Calculated properties

Compound & Case & Method & Remark & Surface stress along the cell's 2.85 Å edge (positive if tensile) [N/m] & Surface stress perpendicular to the cell's 2.85 Å edge (positive if tensile) [N/m] & Magnitude of the shear surface stress along the cell's 2.85 Å edge [N/m] \\
\hline
free-standing rock-salt (Fm-3m) AlN(100) slab with 8 cation layers & nothing adsorbed on either face & r²SCAN+rVV10 & not checked against measurements & 6.13 & 6.13 & 0.00 \\